1. quartz (SiO$_2$) in P3$_2$21, lithium–nitrogen defect pair (Li$_{\mathrm{i}}$–N$_{\mathrm{O}}$), charge -1, spin 1/2, about C1 symmetry, nucleus: Si with 4 O at 1.66 to 1.74 Å, with the most spin: r²SCAN on HSE06 geometries (remark: this charge is never the stable one; the isotropic part lacks core polarization) isotropic hyperfine interaction with the ²⁹Si nucleus -953 MHz, ²⁹Si dipolar hyperfine coupling T (A∥ = a$_{iso}$ + 2T) -37.9 MHz
2. 4H-SiC, fluorine–beryllium defect pair (F$_{\mathrm{C}}$–Be$_{\mathrm{Si}}$), 4H polytype, charge 0, spin 1/2, on the hexagonal site of Si and the quasi-cubic site of C, about C1 symmetry, nucleus: Si with 4 C at 1.88 to 1.89 Å, 2.91 Å from the atom with the most spin: PBEsol on HSE06 geometries (remark: this charge is never the stable one; the isotropic part lacks core polarization) isotropic hyperfine interaction with the ²⁹Si nucleus -31.6 MHz, ²⁹Si dipolar hyperfine coupling T (A∥ = a$_{iso}$ + 2T) -1.66 MHz
3. diamond cubic Si, defect pair of an interstitial vanadium atom and a substitutional gold impurity, charge -1, spin 3/2, about C3v symmetry, nucleus: Si with 4 Si at 2.32 to 2.36 Å, 4.81 Å from the atom with the most spin, mean of 3 alike: r²SCAN on HSE06 geometries (remark: sensitive to the k-mesh; the isotropic part lacks core polarization) isotropic hyperfine interaction with the ²⁹Si nucleus -16.4 MHz, ²⁹Si dipolar hyperfine coupling T (A∥ = a$_{iso}$ + 2T) -0.46 MHz
4. beta-Si$_3$N$_4$ in P6$_3$/m, germanium–germanium defect pair (Ge$_{\mathrm{Si}}$–Ge$_{\mathrm{Si}}$), charge -1, spin 1/2, about C1 symmetry, nucleus: Si with 4 N at 1.65 to 1.74 Å, 3.02 Å from the atom with the most spin: DFT-HSE06 (remark: this charge is never the stable one; the isotropic part lacks core polarization) isotropic hyperfine interaction with the ²⁹Si nucleus -41.3 MHz, ²⁹Si dipolar hyperfine coupling T (A∥ = a$_{iso}$ + 2T) -4.36 MHz